DFT results

Compound, Space group, Method, Compression modulus [GPa], experimental value
AlPO4 (aluminium orthophosphate), I-4, PBEsol, 19, AlPO4 (phase not stated): bulk modulus = 36 GPa